Simulation summary

HfTi₂AlN [Cmcm], (110)-oriented surface, 11.9 Å film by DFT (PBEsol) => work function 3.4 eV
Mg₄IrPtIn₂ [P-6m2], (11-20)-oriented surface, 6.9 Å film by DFT (PBEsol) => work function 4.2 eV